Calculated properties

Q: What does DFT (r2SCAN) give for the (001) surface of tetragonal SrSnO3 in I4/mcm (ending in SnO2 over SrO, from the bulk band edges)?
A: The electron affinity (EA) is 3.4 eV.

Task: estimate the r2SCAN with HSE06 band edges result for fluorine incorporated on the sulfur sublattice (F$_\text{S}$) in Cu$_{2}$S$_{3}$SiTeZn in Cm (site 2a at 0.86 0 0.71).
Answer: trap level E$_{t}$ − E$_{v}$ (+1/−1) 1.14 eV and trap depth E$_{c}$ − E$_{t}$ (+1/−1) 0.70 eV

Task: estimate the r2SCAN with HSE06 band edges result for a chlorine monovacancy (V$_\text{Cl}$) in CClLaN$_{2}$ in P2$_{1}$/m.
Answer: trap level E$_{t}$ − E$_{v}$ (+1/0) 3.67 eV, trap depth E$_{c}$ − E$_{t}$ (+1/0) 0.99 eV, trap level E$_{t}$ − E$_{v}$ (0/−1) 4.19 eV and trap depth E$_{c}$ − E$_{t}$ (0/−1) 0.47 eV

Q: What does DFT (r2SCAN) give for a potassium–sulfur defect pair (K$_\text{i}$–S$_\text{O}$) in low quartz (O$_{2}$Si) (remark: the host may rearrange around S_O–K_i(-1); the host may rearrange around K_i(-1))?
A: The pair binding energy for S$_\text{O}^{0}$ + K$_\text{i}^{-1}$ -> (S$_\text{O}$–K$_\text{i}$)$^{-1}$ (positive means attraction) is 0.60 eV.

Task: estimate the r2SCAN with HSE06 band edges result for a sulfur monovacancy (V$_\text{S}$) in KPS$_{4}$Sn in P2$_{1}$/c (site 4e at 0.13 0.08 0.93) (remark: further charges may be stable).
Answer: trap level E$_{t}$ − E$_{v}$ (+2/0) 0.61 eV and trap depth E$_{c}$ − E$_{t}$ (+2/0) 1.95 eV

Q: What does r2SCAN+rVV10 give for rock-salt GeTe?
A: The energy above the ground-state hull is 49 meV atom⁻¹, the atomization energy per atom is 3.30 eV atom⁻¹, the density is 6.33 g/cm3 and the SOC-corrected formation energy is -0.011 eV atom⁻¹.
Measurements on it find a density of 6.14 g/cm³ (halite). Measurements on GeTe (R3m) find a cohesive energy of 589 kJ/mol (heats of formation) and a formation enthalpy of -7.8 kcal/mol (298 K).

Q: What does hybrid DFT (HSE06) give for aluminum incorporated on the zinc sublattice (Al$_\text{Zn}$) in GeN$_{4}$SiZn$_{2}$ in I-4 (site 2a at 0 0 0)?
A: The trap level E$_{t}$ − E$_{v}$ (+1/0) is 3.96 eV and the trap depth E$_{c}$ − E$_{t}$ (+1/0) is 0.04 eV.

Task: estimate the r2SCAN+U result for the (101) surface plane of F$_{6}$MgV in P-1 (F termination above 2 F).
Answer: outward relaxation of surface F atoms relative to the slab center 0.03 angstrom